reaction Ru(CH3CH)Cp(CO)2* → RuCp(CO)2* + CH3CH* on Ru(10-15) by optB88-vdW//rev-vdW-DF2 (remark: the same calculation in rev-vdW-DF2 missed its lab check) → activation energy from the adsorbed reactant 0.03 eV
the reaction NH3* → NH2* + H* on Mo(110) precovered with 1.1 PhEt per nm², 1.75 nm² cell, PhEt: ethylbenzene by rev-vdW-DF2 (remark: this method missed its lab check on clean surfaces' barriers) → activation energy from the adsorbed reactant 0.76 eV, reverse barrier height, E_b,rev, from products at infinite separation on the surface 1.64 eV